Calculations on Mg<sub>2</sub>Cu<sub>3</sub>P [R-3m] with r2SCAN yield a softest optical mode frequency at q = 0 (negative if unstable) of 109.6 1/cm.

With HISS, we obtain for Fe4ZrSi3 [P4/mmm] a softest optical mode frequency at q = 0 (negative if unstable) of 191.6 1/cm.

With PET-OMat-S (machine-learned potential), we obtain for Ti<sub>4</sub>PtPd [P4/mmm] a softest optical mode frequency at q = 0 (negative if unstable) of 84.15 1/cm.

With PET-OMAD-S (machine-learned potential), we obtain for Rb<sub>2</sub>NaP [P6<sub>3</sub>/mmc] (biaxial ε<sub>∥</sub> = -1.5%, (0001) plane) a softest optical mode frequency at q = 0 (negative if unstable) of 46.65 1/cm.

Calculations on In<sub>4</sub>GeS<sub>3</sub> [I4/mmm] (-1% strain applied along the [100] axis) with PBEsol yield a softest optical mode frequency at q = 0 (negative if unstable) of 47.36 1/cm.

Calculations on FeCd2 [Cmcm] with r2SCAN yield a softest optical mode frequency at q = 0 (negative if unstable) of 33.78 1/cm.

With HSE06, we obtain for Sr<sub>2</sub>PtCuAs<sub>2</sub> [P-6m2] a softest optical mode frequency at q = 0 (negative if unstable) of 62.50 1/cm.

With r2SCAN+D3(BJ), we obtain for alpha-Bi<sub>2</sub>SeO<sub>5</sub> (biaxial ε<sub>∥</sub> = -0.8%, (100) plane) a softest optical mode frequency at q = 0 (negative if unstable) of 20.89 1/cm.